| formula | case | functional | remark | desorption rate constant at 200 °C, log10(k/s⁻¹) | desorption rate constant at 300 °C, log10(k/s⁻¹) | desorption rate constant at 400 °C, log10(k/s⁻¹) |
|---|---|---|---|---|---|---|
| CHCOH adsorbed on Cu(111) | - | detailed balance with unit sticking on optB88-vdW//rev-vdW-DF2 | the same calculation in rev-vdW-DF2 missed its lab check on binding energies | -1.3 | 2.0 | 4.3 |
| cyclo[CH(SiCl3)CHCHCHCH] adsorbed on Ni/Si-terminated NiSi(010) (axes b < a < c) | - | detailed balance with unit sticking on rev-vdW-DF2 | this method missed its lab check on binding energies | -4.4 | -0.3 | 2.6 |
| cyclo[CH2CH2CH2CH2CHCH] adsorbed on Si-terminated C49-TiSi2(021) (axes a < c < b) | - | detailed balance with unit sticking on rev-vdW-DF2 | this method missed its lab check on binding energies | 5.9 | 8.0 | 9.4 |
| surface-bound C2H2 on silicon-terminated Mo3Si(110) | - | detailed balance with unit sticking on RPBE//rev-vdW-DF2 | the same calculation in rev-vdW-DF2 missed its lab check on binding energies | 0.0 | 3.0 | 5.0 |
| SiI4 adsorbed on tetragonal MoSi2(110) with mixed Mo/Si termination | - | detailed balance with unit sticking on RPBE//rev-vdW-DF2 | the same calculation in rev-vdW-DF2 missed its lab check on binding energies | 2.0 | 4.5 | 6.3 |
| MeCpH adsorbed on Rh(211) | MeCpH: 1-methylcyclopentadiene | detailed balance with unit sticking on optB88-vdW//rev-vdW-DF2 | the same calculation in rev-vdW-DF2 missed its lab check on binding energies | -11.2 | -6.1 | -2.5 |
| O2* on Ru(10-15) | - | detailed balance with unit sticking on r2SCAN+rVV10//rev-vdW-DF2 | the same calculation in rev-vdW-DF2 missed its lab check on binding energies; some starts fell apart, so it may be short-lived | -13.1 | -8.0 | -4.4 |
| CH2CCH2 on the Al-terminated (001) surface of θ-phase CuAl2 | - | detailed balance with unit sticking on r2SCAN+rVV10//rev-vdW-DF2 | the same calculation in rev-vdW-DF2 missed its lab check on binding energies | -7.5 | -3.1 | 0.0 |
| CH2NH adsorbed on Si-terminated TaSi2(10-12) | - | detailed balance with unit sticking on rev-vdW-DF2 | this method missed its lab check on binding energies; the surface itself rearranges | -2.9 | 0.7 | 3.2 |
| NH3 adsorbed on Ni(111) | - | detailed balance with unit sticking on r2SCAN+rVV10//rev-vdW-DF2 | the same calculation in rev-vdW-DF2 missed its lab check on binding energies | 5.0 | 6.7 | 7.9 |
| atomic F adsorbed on Si-terminated ZrSi2(021) (axes c < a < b) | - | detailed balance with unit sticking on optB88-vdW//rev-vdW-DF2 | the same calculation in rev-vdW-DF2 missed its lab check on binding energies | -41.7 | -31.8 | -24.9 |
| SiCl2(CH3)2* on Ir(111) | - | detailed balance with unit sticking on optB88-vdW//rev-vdW-DF2 | the same calculation in rev-vdW-DF2 missed its lab check on binding energies | 9.7 | 10.8 | 11.5 |
| surface-bound SiH3Cl on silicon-terminated NiSi2(111) | - | detailed balance with unit sticking on r2SCAN+rVV10//rev-vdW-DF2 | the same calculation in rev-vdW-DF2 missed its lab check on binding energies | 12.3 | 12.7 | 12.9 |
| Al(N(CH3)2)I2 bound to the Al termination of γ-TiAl(110) | - | detailed balance with unit sticking on rev-vdW-DF2 | this method missed its lab check on binding energies; some starts fell apart, so it may be short-lived | -8.3 | -3.6 | -0.4 |
| Si/Ti-terminated Ti5Si3(0001) with adsorbed SiCl4 | - | detailed balance with unit sticking on optB88-vdW//rev-vdW-DF2 | the same calculation in rev-vdW-DF2 missed its lab check on binding energies; the program warned about an electronic state; some starts fell apart, so it may be short-lived | -8.2 | -4.1 | -1.2 |
| MoOF4* on Mo(111) | - | detailed balance with unit sticking on r2SCAN+rVV10//rev-vdW-DF2 | the same calculation in rev-vdW-DF2 missed its lab check on binding energies; some starts fell apart, so it may be short-lived | -39.3 | -29.4 | -22.4 |
| IrF3/IrSi(011), Si-terminated, axes b < a < c | - | detailed balance with unit sticking on r2SCAN+rVV10//rev-vdW-DF2 | the same calculation in rev-vdW-DF2 missed its lab check on binding energies; some starts fell apart, so it may be short-lived | -39.3 | -29.3 | -22.3 |
| Al(iPr-amd)Cl2 adsorbed on Al/Ni-terminated NiAl(110) | iPr-amd: N,N'-diisopropylacetamidinate | detailed balance with unit sticking on optB88-vdW//rev-vdW-DF2 | the same calculation in rev-vdW-DF2 missed its lab check on binding energies | 6.7 | 9.0 | 10.6 |
| O2 adsorbed on Sc/Si-terminated ScSi(010) (axes c < a < b) | - | detailed balance with unit sticking on optB88-vdW//rev-vdW-DF2 | the same calculation in rev-vdW-DF2 missed its lab check on binding energies; the program warned about an electronic state | -27.7 | -20.1 | -14.7 |
| Co/Si-terminated CoSi2(110) with adsorbed SiCl3CH2CHCH2 | - | detailed balance with unit sticking on r2SCAN+rVV10//rev-vdW-DF2 | the same calculation in rev-vdW-DF2 missed its lab check on binding energies | 2.7 | 5.6 | 7.6 |
| NHNH adsorbed on Mo/N-terminated β-Mo2N(001) | - | detailed balance with unit sticking on RPBE//rev-vdW-DF2 | the same calculation in rev-vdW-DF2 missed its lab check on binding energies | -8.7 | -4.1 | -0.9 |
| RuH2(PF3)4 adsorbed on Ru/Si-terminated CsCl-type RuSi(110) | - | detailed balance with unit sticking on rev-vdW-DF2 | this method missed its lab check on binding energies | 10.3 | 11.8 | 12.8 |
| CH2NH adsorbed on Al-terminated Al3Ti(110) | - | detailed balance with unit sticking on optB88-vdW//rev-vdW-DF2 | the same calculation in rev-vdW-DF2 missed its lab check on binding energies | 1.0 | 3.9 | 5.9 |
| cyclo[CH2CH2CH2CHCH] adsorbed on Si-terminated NbSi2(10-12) | - | detailed balance with unit sticking on r2SCAN+rVV10//rev-vdW-DF2 | the same calculation in rev-vdW-DF2 missed its lab check on binding energies | 4.9 | 7.1 | 8.6 |